CuBe3S4 (I-42m) was studied in HSE06, where its theoretical band gap equals 0.00 eV.
Within evGW0, ZrSiO4 (I41/amd) is found to have a theoretical band gap of 7.65 eV. Experiment gives it a band gap of 6.5 eV (body-centred tetragonal, approximate experimental value).